| Formula | Symmetry | System | Theory | Result |
|---|---|---|---|---|
| LiBa2CuN2 | P42/mnm | - | HSE06 | calculated band gap 0.00 eV |
| CrI3 | P63/mcm | (11-20) facet | r²SCAN+U+rVV10 | surface energy 0.14 J/m2 |